| compound | theory | E_form [eV atom⁻¹] | observed |
|---|---|---|---|
| Ca3PCl3 perovskite | DFT (PBE) | -2.04 | - |
| NaCl-type cadmium sulfide | DFT-LDA | -0.60 | CdS (ZnS type): formation enthalpy -162 kJ/mol, or -0.84 eV/atom |